First-principles data

At the r²SCAN+rVV10 level, orthorhombic HgK2Br2Cl2 [Pbam] shows a hole effective mass along [001] of 1.7 m₀, a hole effective mass along the b axis of 4.0 m₀ and an a-axis hole mass mh,a of 7.6 m₀. According to r²SCAN+U, orthorhombic VZrRbF7 [Cmcm] has a hole effective mass along the b axis of 4.9 m₀ and an a-axis hole mass mh,a of 16 m₀. At the r2SCAN level, tetragonal RuGaSbO6 [P4_2nm] shows a bulk/shear modulus ratio of 1.99, a longitudinal speed of sound of 7.60 km s⁻¹, a shear sound velocity of 4.17 km s⁻¹, an average speed of sound of 4.65 km s⁻¹, a Debye temperature (ΘD) of 628 K and a minimum phonon thermal conductivity of 1.8 W m-1 K-1. According to r2SCAN, Sc6As3SeS2 [C2/m] has an average Bader volume per Sc atom of 11.0 Å³, an average Bader volume per As atom of 29.1 Å³, an average Bader volume per Se atom of 28.7 Å³ and an average Bader volume per S atom of 26.4 Å³. At the r²SCAN+rVV10 level, tetragonal RhFeSe2 [P-4m2] shows a Fe 3d PDOS per atom integrated over occupied states of 6.5, a normalized first moment of the occupied Fe 3d projected density of states about EF of -3.40 eV, a Rh 4d PDOS per atom integrated over occupied states of 8.2, a normalized first moment of the occupied Rh 4d projected density of states about EF of -3.06 eV, a Se 4p PDOS per atom integrated over occupied states of 4.4 and a normalized first moment of the occupied Se 4p projected density of states about EF of -4.10 eV. At the r2SCAN level, NaCa2SbO [P4/mmm] shows a density-of-states mass of conduction electrons of 0.27 m₀, a CB effective density of states at 300 K of 3.5e+18 cm⁻³, an energy of the next conduction band above the lowest one of 1.32 eV, an effective mass of holes of 0.28 m₀, a hole density-of-states effective mass of 0.50 m₀ and a hole effective density of states (Nv) at 300 K of 8.8e+18 cm⁻³. According to r2SCAN, monoclinic Mo6ZrRb8O24 [C2/m] has a compression modulus of 28 GPa. According to r²SCAN+U, triclinic Pd3FeBi2O8 [P-1] has a N_6s(EF) of Bi in states/(eV·Bi atom) of 0.038, a N_6p(EF) of Bi in states/(eV·Bi atom) of 0.023, a N_3d(EF) of Fe in states/(eV·Fe atom) of 0.11, a N_4d(EF) of Pd in states/(eV·Pd atom) of 0.43 and a N_2p(EF) of O in states/(eV·O atom) of 0.17. At the r2SCAN level, monoclinic WHgO3F2 [P2_1/m] shows an average Bader volume per Hg atom of 19.9 Å³, an average Bader volume per W atom of 8.8 Å³, an average Bader volume per O atom of 16.3 Å³ and an average Bader volume per F atom of 14.5 Å³. At the r2SCAN level, KPtO3 [R-3] shows a net magnetization of 0.16 T and a spin polarization ratio at the Fermi level of -56 %. According to r2SCAN, cubic PdIrMg2 [Fm-3m] has an average Bader volume per Mg atom of 5.1 Å³, an average Bader volume per Ir atom of 27.9 Å³ and an average Bader volume per Pd atom of 22.2 Å³. According to r2SCAN, tetragonal PtNiMn2N [P4/mmm] has an unscreened free-electron (Drude) plasma energy of 4.03 eV, a smallest eigenvalue of the unscreened plasma frequency tensor of 3.33 eV, a lowest plasmon energy ħω_pl of 9.45 eV, an absorptance averaged over the solar spectrum in the opaque limit of 45 %, a T_vis of a 10 nm film of 22 % and a spectral width of the indefinite-permittivity range of 0.00 eV. At the r2SCAN level, tetragonal MnCo2S4 [P4_122] shows a density of states at the Fermi level of 0.32 per eV per atom. According to r²SCAN+rVV10, tetragonal Bi2O2BrCl [P4mm] has a calculated energy band gap of 2.7 eV. At the r²SCAN+U level, LaY3Mo4O14 [P-1] shows an energy above the convex hull of 2 meV/atom and a D_calc of 6.02 g/cm^3. According to r2SCAN, tetragonal PbRh6U [P4/mmm] has a reflectivity (450 nm) of 61 %, a reflectivity (550 nm) of 59 %, a reflectivity (633 nm) of 61 % and a reflectivity (650 nm) of 61 %. According to HSE06, monoclinic Sn5Se5S [C2/m] has a calculated energy band gap of 0.0 eV. According to r2SCAN, Sc10As3P3 [P-62m] has a density of states at the Fermi level of 0.67 per eV per atom. At the r2SCAN level, monoclinic Ga3NiMg3 [C2/m] shows a shear modulus of 29.2 GPa, a modulus of elasticity in tension of 76.5 GPa, a Poisson coefficient of 0.31, a D_calc of 4.53 g/cm^3, a bulk modulus B of 66.5 GPa and a universal elastic anisotropy (AU) of 0.37. According to r2SCAN, Ti2MoSn [P4/mmm] has a real relative permittivity (n² − k²) at 633 nm of 9.3 and an ε″(633 nm) of 33. According to r²SCAN+rVV10, triclinic OsAgRbCl6 [P1] has a Cl 3p PDOS per atom integrated over occupied states of 5.4 and a barycentre of the filled part of the Cl 3p band referenced to the valence band edge Ev of -3.56 eV. According to r2SCAN, tetragonal CuLaSiN [P4/nmm] has a compression modulus of 131 GPa. At the r2SCAN level, tetragonal AgCrSc2C [P4/mmm] shows a formation energy of -0.3 eV atom⁻¹. At the r2SCAN level, tetragonal Ga2Mo5Ti [P-4m2] shows a lightness (L*) of 80, a CIELAB red-green coordinate a* of 1, a CIELAB b* of -1 and a CIE 1976 a,b chroma of 2.